Simulation summary

Crystal	Method	Remark	Reaction energy with each species adsorbed separately [eV]
Ru–CH3C(CH)C(CH2)CH3 bond cleavage in adsorbed Ru(CH3C(CH)C(CH2)CH3) on Ru(0001), with both fragments staying adsorbed	optB88-vdW//rev-vdW-DF2	this method puts whole depositions too far uphill	-0.26
splitting of CCCCC* into CCC* + C2* on the mixed aluminum/rhodium-terminated RhAl(110) surface	RPBE//rev-vdW-DF2	not checked against measurements	0.58